magnesium orthosilicate (Mg2SiO4) in Fd-3m, no. 227, temperature: 300 by Boltzmann equation in PET-MAD, on a structure that the potential relaxed and DFT didn't -> share of the lattice thermal conductivity that is tunnelling between modes at 300 K by the Boltzmann equation in a learned potential 2.61 %, share of the heat-carrying phonons' scattering that is by four-phonon collisions at 300 K by the Boltzmann equation in a learned potential 2.8 %, free path beyond which half of the heat is carried at 300 K by the Boltzmann equation in a learned potential 50.3 nm, lattice thermal conductivity along a at 300 K by the Boltzmann equation in a learned potential 30.17 W/(m K), lattice thermal conductivity along b at 300 K by the Boltzmann equation in a learned potential 30.17 W/(m K), lattice thermal conductivity along c at 300 K by the Boltzmann equation in a learned potential 30.17 W/(m K) [experimental value: Mg2SiO4 (forsterite, Pnma): thermal conductivity = 3.3 W/(m K) (ceramic), thermal conductivity = 4.8 W/(m K) (298 K, average of literature measurements, mostly 20-35 C)]
ordered Mg0.5Hg0.5Te in I-42d, no. 122 by r2SCAN+rVV10 -> shear modulus 13 GPa, Young's modulus 35 GPa
MgFe2As2 in P2/c, no. 13, (111) slab by DFT (r2SCAN) -> surface energy 0.62 J/m²
BaPd in Pm-3m, no. 221 by DFT (r2SCAN) -> formation energy -0.51 eV per atom
MgHf2N3 in Cmmm by DFT (r2SCAN) -> computed band gap 0.00 eV
CuIn4Se6 in P1, no. 1 by DFT (r2SCAN) -> bulk modulus 26 GPa
Ag3Cu8AuO6 in P-1, no. 2, (113) slab by r2SCAN+U -> ionization potential 5.54 eV
BiCoMnO5 in Pbam, no. 55 by r2SCAN+U -> formation energy -1.50 eV per atom